According to LDA, AgCu2AlS4 (space group I-42m, tetragonal) has a computed band gap of 0.0 eV. At the PET-OMAD-S (machine-learned potential) level, TiAgAl5 (space group P4/mmm, tetragonal) (remark: doubtful: it relaxed to a cell whose proportions differ from the given one's by over 8%) shows a bulk modulus of 96 GPa. According to SOGGA, K2AcLaS4 (space group P2/m) has a hole mass (harmonic mean over directions) of 0.734 m_e. At the N12-SX level, B4P2AsSb (space group R3m, rhombohedral) shows a computed smallest direct gap of 2.419 eV. At the r2SCAN level, Si2CSn (space group Fmm2, orthorhombic) (biaxially strained by +3% in the (010) plane) (remark: without LO-TO splitting) shows a top optical phonon of 663 cm-1. At the r2SCAN level, ZrRh3 (space group Pm-3m, cubic) (constrained to the TiRh3 lattice) shows a lowest optical phonon at the zone centre (negative if imaginary) of 185.3 cm⁻¹, an electron-phonon coupling constant λ of 0.325 and an electrons' mean free path at 300 K of 9.796 nm. According to PBEsol, Na6OPo2 (space group P-3m1, trigonal) has a volume of 24 Å³/atom. According to PET-OMat-S (machine-learned potential), CaLa2Te3 (space group P-3m1) has an energy of formation of -1.6 eV/atom. According to PBEsol, CsHgBrI2 (space group P21/m, monoclinic) has an energy of formation of -1.1 eV/atom. According to SG4, In4NAs3 (space group Cm, monoclinic) has a volume of 24 Å³/atom. According to PBEsol, Cs4Cd2SeS3 (space group Cm) has a mean electron mass of 0.28 m_e. At the HISS level, HgSn3S2Te2 (space group Cm) shows a volume of 31 Å³/atom.